{"formula": "ZB GaAs", "case": "complex formed by interstitial H and Mg on the Ga site, charge -1, spin 1/2, about Cs symmetry, nucleus: Mg with 1 H at 2.08 Å and 4 As at 2.53 to 2.58 Å, part of the defect, 2.08 Å from the atom with the most spin", "xc": "HSE", "remark": "this charge is never the stable one; not fully relaxed; the isotropic part lacks core polarization", "²⁵Mg A-tensor eigenvalue closest to zero [MHz]": -2.80, "²⁵Mg principal hyperfine coupling constant of intermediate magnitude [MHz]": -2.84, "largest-magnitude principal value of the ²⁵Mg hyperfine tensor [MHz]": -3.79}
{"formula": "MgO", "sg": "Fm-3m", "case": "Ge on Mg's site, charge +1, spin 1/2, about Oh symmetry, nucleus: Mg with 6 O at 2.07 to 2.15 Å, 4.24 Å from the atom with the most spin, mean of 6 alike", "xc": "HSE", "remark": "this charge is never the stable one; the isotropic part lacks core polarization", "²⁵Mg A-tensor eigenvalue closest to zero [MHz]": -3.98, "²⁵Mg principal hyperfine coupling constant of intermediate magnitude [MHz]": -3.98, "largest-magnitude principal value of the ²⁵Mg hyperfine tensor [MHz]": -5.01}